Computed values

1. NiCoVSe4 [Imma, No. 74]: r2SCAN meta-GGA crystal density 5.93 g/cm³, energy relative to the most stable decomposition products 60 meV/atom, cohesion energy 3.99 eV atom⁻¹, density of states at the Fermi level 0.37 per eV per atom
2. Tl3NbTe4 [I-43m, No. 217]: r2SCAN with spin-orbit coupling valence-band-edge valley splitting calculated with r²SCAN 0.000 meV